{"compound": "amorphous SiO2 with 4.1 OH per nm²", "system": "MoCl5 adsorbed on a full inhibitor layer of tris(dimethylamino)(methyl)silane (bound by SiMe(NMe2)3 + H* → SiC5H15N2* + C2H7N; 1.4 per nm²), less one molecule per cell,, 1.45 nm² cell", "method": "transition-state theory on optB88-vdW//r²SCAN+rVV10", "remark": "not checked against measurements; one patch of a glass that a learned potential made; the slab has a lower form; with estimated vibrations", "Arrhenius activation energy for molecular desorption (400 °C) [eV]": 1.42, "lg(k_des/s⁻¹), molecular desorption, T = 250 °C": 4.6, "lg(k_des/s⁻¹), molecular desorption, T = 400 °C": 7.7, "lg(k_des/s⁻¹), molecular desorption, T = 550 °C": 9.6}
{"compound": "bare W(110)", "system": "tricarbonyl(cycloheptatriene)molybdenum adsorbed on a full inhibitor layer of acetic acid (bound by AcOH → C2H3O2* + ½ H2; 7.4 per nm²), 1.48 nm² cell", "method": "transition-state theory on r²SCAN+rVV10", "remark": "not checked against measurements; with estimated vibrations", "Arrhenius activation energy for molecular desorption (250 °C) [eV]": 0.56, "log10(A_des / s⁻¹) for molecular desorption at 250 °C": 17.9, "lg(k_des/s⁻¹), molecular desorption, T = 150 °C": 11.3, "lg(k_des/s⁻¹), molecular desorption, T = 250 °C": 12.6}
{"compound": "TiN(111) terminated by a full O overlayer where the next N plane would sit, with one H per three O", "system": "TiCl4 adsorbed, surface cell area 0.93 nm²", "method": "transition-state theory on r²SCAN+rVV10", "remark": "not checked against measurements", "Arrhenius activation energy for molecular desorption (250 °C) [eV]": 0.87, "log10(A_des / s⁻¹) for molecular desorption at 250 °C": 17.7, "lg(k_des/s⁻¹), molecular desorption, T = 150 °C": 7.3, "lg(k_des/s⁻¹), molecular desorption, T = 250 °C": 9.3, "lg(k_des/s⁻¹), molecular desorption, T = 350 °C": 10.7, "lg(k_des/s⁻¹), molecular desorption, T = 450 °C": 11.6}
{"compound": "a-Al2O3 (7.2 OH/nm²)", "system": "MoO2Cl2 adsorbed on a full inhibitor layer of 1-octanethiol (bound by OctSH + OH* → C8H17S* + H2O; 4.5 per nm²), less one molecule per cell,, surface cell area 1.11 nm²", "method": "transition-state theory on rev-vdW-DF2//r²SCAN+rVV10", "remark": "not checked against measurements; one patch of a glass that a learned potential made; the slab has a lower form; with estimated vibrations", "Arrhenius activation energy for molecular desorption (400 °C) [eV]": 0.57, "lg(k_des/s⁻¹), molecular desorption, T = 250 °C": 11.8, "lg(k_des/s⁻¹), molecular desorption, T = 400 °C": 13.0}
{"compound": "a-HfO2 (6.7 OH/nm²)", "system": "(cyclopentadienyl)trimethoxohafnium adsorbed on a full inhibitor layer of bis(dimethylamino)dimethylsilane (bound by SiMe2(NMe2)2 + H* → SiC4H12N* + C2H7N; 1.7 per nm²), surface cell area 1.19 nm²", "method": "transition-state theory on HSE06-D3(BJ)//r²SCAN+rVV10", "remark": "not checked against measurements; one patch of a glass that a learned potential made; with estimated vibrations", "Arrhenius activation energy for molecular desorption (250 °C) [eV]": 0.84, "lg(k_des/s⁻¹), molecular desorption, T = 150 °C": 8.4, "lg(k_des/s⁻¹), molecular desorption, T = 250 °C": 10.3, "lg(k_des/s⁻¹), molecular desorption, T = 350 °C": 11.6}
{"compound": "hydroxylated ZrO2(-111) in the monoclinic phase, with 4.5 bridging OH/nm²", "system": "MoCl5 adsorbed on a full inhibitor layer of aniline (bound by aniline + OH* → C6H6N* + H2O; 2.3 per nm²), surface cell area 1.33 nm²", "method": "transition-state theory on optB88-vdW//r²SCAN+rVV10", "remark": "not checked against measurements; with estimated vibrations", "Arrhenius activation energy for molecular desorption (400 °C) [eV]": 1.76, "lg(k_des/s⁻¹), molecular desorption, T = 250 °C": 0.2, "lg(k_des/s⁻¹), molecular desorption, T = 400 °C": 4.0, "lg(k_des/s⁻¹), molecular desorption, T = 550 °C": 6.4}
{"compound": "bare Cu(111)", "system": "HfCl4 adsorbed on a full inhibitor layer of ethanol (bound by EtOH → C2H5O* + ½ H2; 4.7 per nm²), less one molecule per cell,, 1.48 nm² cell", "method": "transition-state theory on optB88-vdW//r²SCAN+rVV10", "remark": "not checked against measurements; includes a rearrangement of the surface; the inhibitors move aside, over an unknown barrier; with estimated vibrations", "Arrhenius activation energy for molecular desorption (250 °C) [eV]": 2.24, "lg(k_des/s⁻¹), molecular desorption, T = 150 °C": -9.9, "lg(k_des/s⁻¹), molecular desorption, T = 250 °C": -4.8, "lg(k_des/s⁻¹), molecular desorption, T = 350 °C": -1.3}
{"compound": "amorphous Ta2O5 with 4.7 OH per nm²", "system": "tricarbonyl(1,3-cyclohexadiene)ruthenium adsorbed, 1.27 nm² cell", "method": "transition-state theory on ωB97M-V//r²SCAN+rVV10", "remark": "not checked against measurements; one patch of a glass that a learned potential made; the slab has a lower form", "Arrhenius activation energy for molecular desorption (250 °C) [eV]": 1.04, "lg(k_des/s⁻¹), molecular desorption, T = 150 °C": 5.9, "lg(k_des/s⁻¹), molecular desorption, T = 250 °C": 8.3, "lg(k_des/s⁻¹), molecular desorption, T = 350 °C": 9.9, "lg(k_des/s⁻¹), molecular desorption, T = 450 °C": 11.0}
{"compound": "a-Si3N4 with an areal density of 4.3 per nm² for NH2 and 4.3 per nm² for NH", "system": "trichloro(cyclopentadienyl)hafnium adsorbed on a full inhibitor layer of acetic acid (bound by AcOH + NH2* → C2H3O2* + NH3; 4.3 per nm²), less one molecule per cell,, surface cell area 1.16 nm²", "method": "transition-state theory on r²SCAN+rVV10", "remark": "not checked against measurements; one patch of a glass that a learned potential made; the slab has a lower form; with estimated vibrations", "Arrhenius activation energy for molecular desorption (250 °C) [eV]": 1.46, "log10(A_des / s⁻¹) for molecular desorption at 250 °C": 19.6, "lg(k_des/s⁻¹), molecular desorption, T = 150 °C": 2.1, "lg(k_des/s⁻¹), molecular desorption, T = 250 °C": 5.4, "lg(k_des/s⁻¹), molecular desorption, T = 350 °C": 7.7}
{"compound": "clean (0001) surface of ruthenium", "system": "bis(cyclopentadienyl)ruthenium adsorbed on a full inhibitor layer of pyridine (bound by pyridine → pyridine*; 2.5 per nm²), less one molecule per cell,, surface cell area 1.57 nm²", "method": "transition-state theory on rev-vdW-DF2//r²SCAN+rVV10", "remark": "not checked against measurements; with estimated vibrations", "Arrhenius activation energy for molecular desorption (250 °C) [eV]": 0.68, "lg(k_des/s⁻¹), molecular desorption, T = 150 °C": 9.2, "lg(k_des/s⁻¹), molecular desorption, T = 250 °C": 10.8, "lg(k_des/s⁻¹), molecular desorption, T = 350 °C": 11.8}
{"compound": "bare Co(0001)", "system": "tetrakis(dimethylamido)hafnium adsorbed on a full inhibitor layer of acetylacetone (enol) (bound by Hacac → C5H7O2* + ½ H2; 2.7 per nm²), 1.47 nm² cell", "method": "transition-state theory on optB88-vdW//r²SCAN+rVV10", "remark": "not checked against measurements; with estimated vibrations", "Arrhenius activation energy for molecular desorption (250 °C) [eV]": 0.79, "lg(k_des/s⁻¹), molecular desorption, T = 150 °C": 9.7, "lg(k_des/s⁻¹), molecular desorption, T = 250 °C": 11.5, "lg(k_des/s⁻¹), molecular desorption, T = 350 °C": 12.7}
{"compound": "AlN(0001), with NH2 on three in four of the top Al atoms and NH3 on the rest", "system": "aniline adsorbed, 1.00 nm² cell", "method": "transition-state theory on HSE06-D3(BJ)//r²SCAN+rVV10", "remark": "not checked against measurements; the polar slab has an unscreened field", "Arrhenius activation energy for molecular desorption (250 °C) [eV]": 0.54, "lg(k_des/s⁻¹), molecular desorption, T = 150 °C": 10.2, "lg(k_des/s⁻¹), molecular desorption, T = 250 °C": 11.5, "lg(k_des/s⁻¹), molecular desorption, T = 350 °C": 12.3, "lg(k_des/s⁻¹), molecular desorption, T = 450 °C": 12.9}
{"compound": "amorphous TiO2 with 4.1 OH per nm²", "system": "tetrakis(dimethylamido)hafnium adsorbed on a full inhibitor layer of pyridine (bound by pyridine + H* → C5H6N*; 1.4 per nm²), less one molecule per cell,, 1.46 nm² cell", "method": "transition-state theory on rev-vdW-DF2//r²SCAN+rVV10", "remark": "not checked against measurements; one patch of a glass that a learned potential made; with estimated vibrations", "Arrhenius activation energy for molecular desorption (250 °C) [eV]": 1.71, "lg(k_des/s⁻¹), molecular desorption, T = 150 °C": 2.6, "lg(k_des/s⁻¹), molecular desorption, T = 250 °C": 6.5, "lg(k_des/s⁻¹), molecular desorption, T = 350 °C": 9.1}
{"compound": "clean (110) surface of molybdenum", "system": "MoO2Cl2 adsorbed on a full inhibitor layer of acetylacetone (enol) (bound by Hacac → C5H7O2* + ½ H2; 3.3 per nm²), surface cell area 1.54 nm²", "method": "transition-state theory on optB88-vdW//r²SCAN+rVV10", "remark": "not checked against measurements; the adsorbed precursor is ionized, so this holds only at about one per cell; with estimated vibrations", "Arrhenius activation energy for molecular desorption (400 °C) [eV]": 0.68, "lg(k_des/s⁻¹), molecular desorption, T = 250 °C": 9.8, "lg(k_des/s⁻¹), molecular desorption, T = 400 °C": 11.3, "lg(k_des/s⁻¹), molecular desorption, T = 550 °C": 12.2}
{"compound": "Cu2O(100) with 5.6×10¹⁴ cm⁻² bridging OH (copper native oxide model)", "system": "HfCl4 adsorbed on a full inhibitor layer of ethanol (bound by EtOH + OH* → C2H5O* + H2O; 5.6 per nm²), less one molecule per cell,, surface cell area 1.43 nm²", "method": "transition-state theory on optB88-vdW//r²SCAN+rVV10", "remark": "not checked against measurements; with estimated vibrations", "Arrhenius activation energy for molecular desorption (250 °C) [eV]": 0.90, "lg(k_des/s⁻¹), molecular desorption, T = 150 °C": 6.7, "lg(k_des/s⁻¹), molecular desorption, T = 250 °C": 8.8, "lg(k_des/s⁻¹), molecular desorption, T = 350 °C": 10.2}
{"compound": "amorphous MoO3 with an OH density of 4.1 nm⁻², as a model of native Mo oxide", "system": "HfCl4 adsorbed on a full inhibitor layer of aniline (bound by aniline + OH* → C6H6N* + H2O; 2.7 per nm²), surface cell area 1.46 nm²", "method": "transition-state theory on rev-vdW-DF2//r²SCAN+rVV10", "remark": "not checked against measurements; one patch of a glass that a learned potential made; with estimated vibrations", "Arrhenius activation energy for molecular desorption (250 °C) [eV]": 1.03, "lg(k_des/s⁻¹), molecular desorption, T = 150 °C": 5.5, "lg(k_des/s⁻¹), molecular desorption, T = 250 °C": 7.9, "lg(k_des/s⁻¹), molecular desorption, T = 350 °C": 9.5}